Calculated properties

Within r2SCAN+rVV10, AlBiSCl4 [No. 82] is found to have a mean Bader charge (Bi) of 1.49 e, a mean Bader charge (Al) of 2.46 e, a mean Bader charge (S) of -0.77 e and a mean Bader charge (Cl) of -0.79 e.

Fe4Ge [No. 87] was studied in DFT-r2SCAN, where its mean Bader charge (Fe) equals 0.10 e and its mean Bader charge (Ge) equals -0.38 e.

AgCd2P2O8 [No. 2] was studied in DFT-r2SCAN, where its mean Bader charge (Ag) equals 1.09 e, its mean Bader charge (Cd) equals 1.44 e, its mean Bader charge (P) equals 3.86 e and its mean Bader charge (O) equals -1.46 e.

VCrP [Ima2] was studied in DFT-r2SCAN, where its mean Bader charge (V) equals 1.07 e, its mean Bader charge (Cr) equals 0.46 e and its mean Bader charge (P) equals -1.53 e.